DFT results

Calculations on an O_As-Si_Al pair in zinc-blende aluminium arsenide (charge +1, C3v symmetry, local vibrational mode: the 2nd highest of 5, mostly of atoms other than the defect's O and Si) with RPBE at r2SCAN's lattice (remark: may lie within the host's longitudinal optical band) yield a vibrational wavenumber in the harmonic approximation using a cell with 64 sites and a single k point of 404 cm-1.

With scalar-relativistic Hartree-Fock, we obtain for an isolated neutral As–Xe atom pair (head-on approach along the lowest potential curve found, at the stated c.m. energy) (remark: not checked against measurements) a r_min at 1 eV of 2.935 angstrom, a r_min at 3 eV of 2.442 angstrom, a r_min at 10 eV of 1.889 angstrom, a r_min at 30 eV of 1.552 angstrom, a r_min at 100 eV of 1.206 angstrom and a r_min at 300 eV of 0.926 angstrom.

Calculations on gaseous ZnCl(OH) (name: chloro(hydroxo)zinc) with ωB97M-V without VV10//ωB97X-D3(BJ) (remark: not checked against measurements) yield a static electronic polarizability (αxx + αyy + αzz)/3 of 6.15 Å³.

Calculations on one CO molecule in amorphous SiCN:H dielectric whose H atomic fraction is 21% (represented by Si46N32C26H28) (most favorable site in one cell, center to nearest glass atom 2.16 Å before insertion, shortest contact after insertion 2.48 Å for O–H) with PBE0-D3(BJ) on r2SCAN+rVV10 geometries (remark: not checked against measurements; the glass is a bond-switching model; bonds of the glass change; for the intact gas, which may also react with the glass; counted from a lower form of the glass) yield a dissolution energy (referenced to the free gas, negative if favorable) of -0.39 eV.

With ωB97M-V/SMD//B3LYP-D4 with no outer waters, we obtain for the water-solvated [Ta(C2H4NO2)(OH)4] complex (distorted octahedral, singlet, ligand bound by 1 O on N and 1 carbonyl O, protonated at amide N; ligand, in any protonation state: acetohydroxamate) a Ta IAO atomic charge of 1.98 e, an intrinsic atomic orbital charge on the acetohydroxamate ligand of -0.34 e, a mean q_IAO per OH ligand of -0.41 e and a maximum hydrogen IAO charge of 0.424 e.

With detailed balance with unit sticking on optB88-vdW//rev-vdW-DF2, we obtain for the MoO2Cl/Mo(110) adsorption system (remark: the same calculation in rev-vdW-DF2 missed its lab check on binding energies; some starts fell apart, so it may be short-lived) a log10(kd/s⁻¹) for desorption at 200 °C of -38.9, a log10(kd/s⁻¹) for desorption at 300 °C of -28.9 and a log10(kd/s⁻¹) for desorption at 400 °C of -21.8.

Calculations on one H2 molecule in OSG (SiCOH) with one methyl group per Si atom (modeled as Si22C22O33H66) (deepest energy well in a single cell, centered 2.37 Å from the closest atom of the undisturbed matrix, with a closest H–H contact of 2.50 Å) with rev-vdW-DF2 on r2SCAN+rVV10 geometries (remark: not checked against measurements; the glass is a bond-switching model) yield a dissolution energy (referenced to the free gas, negative if favorable) of -0.10 eV.

Calculations on a F_O-Zr_Si pair in α-quartz silicon(IV) oxide (charge -1, atom: F with 1 Zr at 1.99 Å and 1 O at 2.54 Å, part of the defect) with HSE06 ΔSCF on r2SCAN geometries (remark: such values missed their lab check, which had only other elements) yield a F 1s core-level binding energy shift relative to substitutional F on the O site in charge state +1 of -7.56 eV.

Calculations on the reaction AlH2(Cp)* → AlH(Cp)* + H* on Al-terminated Al3Ti(110) with r2SCAN+rVV10//rev-vdW-DF2 (remark: the same calculation in rev-vdW-DF2 missed its lab check) yield a reaction barrier measured from the adsorbed reactant of 0.53 eV and a transition-state energy referenced to the vapour-phase reactant of -1.92 eV.

Calculations on the reaction O-H* + PH3 → O-PH2* + H2 on amorphous HfO2 with 6.7×10¹⁴ OH/cm² (supercell area 1.19 nm², p_gas = 10 Pa) with transition-state theory on ωB97M-V//r2SCAN+rVV10 (remark: r2SCAN+rVV10 missed its lab check on sticking probabilities; a lower path may exist; one patch of a glass that a learned potential made; with estimated vibrations) yield a log₁₀ of the net reaction rate per surface site (s⁻¹) at 150 °C, side reactions ignored of -23.4, a log₁₀ of the net reaction rate per surface site (s⁻¹) at 250 °C, side reactions ignored of -18.8, a log₁₀ of the net reaction rate per surface site (s⁻¹) at 350 °C, side reactions ignored of -15.6 and a log₁₀ of the net reaction rate per surface site (s⁻¹) at 450 °C, side reactions ignored of -13.3.

With r2SCAN on r2SCAN+rVV10 geometries, we obtain for an O atom (bonded to C; O-C 1.15 Å) of intact adsorbed W(CO)6 on clean TiN(100) (coverage = 0.86/nm2) (remark: a charge-transfer final state, so the main line may lie higher) a Bader charge on core-ionised O, counting the hole's positive charge of -0.74 e and an adsorbate's uptake of Bader electrons in response to core ionisation (overstates the charge transfer) of 0.96.

Calculations on an intermediate of the gas-phase protolysis Pt(MeCp)(CH3)3 + HI → Pt(MeCp)(CH3)2I + CH4 (2S + 1 = 1, sole reacting bonds: old Pt-C, new H-C) with ωB97X-D3(BJ) yield a Pt-C bond length (bond that breaks during the reaction) of 2.51 angstrom, a Mayer bond order of the reaction's scissile Pt–C bond of 0.36, a H-I bond length (bond that breaks during the reaction) of 2.76 angstrom, a Mayer bond order of the reaction's scissile H–I bond of 0.13, a Pt-I internuclear distance for the bond formed in going from reactants to products of 3.85 angstrom and a MBO(Pt–I) for the bond formed during the reaction of 0.15.

With DD-r2SCAN, we obtain for Ag on Si's site in beta-Si3N4 in P63/m (net spin 4 μB at charge +1 and 3 μB at charge 0) (remark: the spin is unsure; such values missed their lab check) a vertical emission energy for radiative electron capture at charge state +1 of 5.50 eV, a vertical optical ionization energy, electron to the conduction band, initial charge state 0 of 6.73 eV, a classical (Franck-Condon) emission energy for radiative hole capture at charge 0 of 0.22 eV and an optical ionization energy (vertical) for hole detrapping from charge +1 of 1.45 eV.

Calculations on an N atom (in C8H24N4Ta; bonded to 2 C and Ta; N-C 1.44 to 1.46 Å, N-Ta 2.04 Å) of reacted Ta(NMe2)5 (split into C8H24N4Ta (on Si and Ti) and C2H6N (on Ti)) on bare C54-phase TiSi2(001) (coverage = 0.64/nm2) with PBEsol ΔSCF on r2SCAN+rVV10 geometries (remark: its lab check passed, but had no case like this; the thin slab distorts; the surface is metastable, as it has a lower form; other products may be lower) yield a N 1s core-level binding energy relative to EF (calibrated against one experimental peak) of 398.52 eV.

With r2SCAN+rVV10, we obtain for a shorted MIM structure with iridium-terminated IrAl(001) plates and a (001)-oriented P4mm BaTiO3 insulator (thickness 17 cation planes, terminated by BaO, IrAl in the CsCl structure strained to match the ferroelectric, abrupt junctions, single-domain state, plane 1 at the interface that P points away from) (remark: not checked against measurements; the electrode is strained by up to 6.2%) an out-of-plane polar offset Δz(cation–anion) at cation plane 7 of 0.17 angstrom, an out-of-plane polar offset Δz(cation–anion) at cation plane 8 of 0.17 angstrom, an out-of-plane polar offset Δz(cation–anion) at cation plane 9 of 0.17 angstrom, an out-of-plane polar offset Δz(cation–anion) at cation plane 10 of 0.17 angstrom, an out-of-plane polar offset Δz(cation–anion) at cation plane 11 of 0.17 angstrom and an out-of-plane polar offset Δz(cation–anion) at cation plane 12 of 0.17 angstrom.

Calculations on the migration of a substitutional Ta impurity atom into a neighboring V_W in cubic wolfram in Im-3m (d = 2.74 Å, Δ(x, y, z) = (0.5, 0.5, 0.5) in fractional coordinates) with PBEsol (remark: not checked against measurements) yield a migration barrier of 1.60 eV.

Calculations on the gas-phase reaction SnBr4 + H2O → SnBr3(OH) + HBr with CCSD(T)//PBE0-D3(BJ) (remark: not checked against measurements; the barrier from the reactants' complex may be much higher) yield an enthalpy of activation at 298 K (one step, relative to separated reactants) of 80.3 kJ/mol.

Calculations on an isolated neutral Ni–Sr atom pair (head-on approach along the lowest potential curve found, at the stated c.m. energy) with scalar-relativistic CCSD(T) (remark: not checked against measurements) yield a r_min at 1 eV of 1.767 angstrom, a r_min at 3 eV of 1.646 angstrom, a r_min at 10 eV of 1.459 angstrom, a r_min at 30 eV of 1.254 angstrom, a r_min at 100 eV of 1.009 angstrom and a r_min at 300 eV of 0.801 angstrom.

Calculations on missing O atom near the interface of amorphous SiO2 with amorphous InGaZnO4, atomistic model 2 (5.3 Å into the amorphous SiO2 from interface 2, total charge 0, reaction: Si-Si + H2 → Si-H + H-Si) with r2SCAN (remark: one path at one site in one model; may include a change elsewhere in the stack; only H's modes are counted; not checked against measurements) yield a zero-point energy contribution to the forward reaction barrier for hydrogen (¹H) of 0.063 eV, a forward-barrier shift from zero-point motion with deuterium of 0.044 eV, a zero-point contribution to the barrier of the back reaction with hydrogen of -0.116 eV, a ΔE_ZPE,rev (D) of -0.082 eV, a ZPE correction to the reaction energy (H) of 0.178 eV and a ΔE_ZPE (reaction, D) of 0.126 eV.

Calculations on gaseous Co(PF3)2 (name: bis(trifluorophosphine)cobalt) with ωB97M-V//ωB97X-D3(BJ) (remark: not checked against measurements; a ground state's spin is unsure; spin-contaminated) yield an EA (adiabatic) of 1.11 eV and a VDE of the anion of 1.85 eV.

Calculations on gaseous TaPhF4⁻ (doublet, anion of: tetrafluoro(phenyl)tantalum) with ωB97X-D3(BJ) yield a maximum F–Ta–F valence angle of 159 degrees.

With PBEsol, we obtain for Hf-alloyed CaTiO3 perovskite with 7 Hf on the Ti sublattice per 8 formula units (single SQS, zero stress, space group P-1, pseudocubic axes a ≤ b ≤ c) (remark: the same calculation in PBEsol on the r2SCAN+rVV10 structure missed its lab check) an optical relative permittivity parallel to a of 4.59, an electronic dielectric constant ε∞ along b of 4.65 and a high-frequency dielectric constant along c of 4.67.

Calculations on the reaction BuSH → C4H9S* + H* (by C-H scission; BuSH = butanethiol) on clean Pt(111) (simulation cell cross-section 1.07 nm²) with r2SCAN+rVV10 (remark: this method missed its lab check on barriers; its electronic state is in doubt) yield an energy barrier with respect to the adsorbed state of 0.88 eV and an ETS − E(separated reactants) of -1.11 eV.

With rev-vdW-DF2, we obtain for the CH3/Ir(111) adsorption system a nearest surface Ir distance from adsorbate C of 2.12 angstrom and a C–H bond distance in the adsorbate of 1.10 angstrom.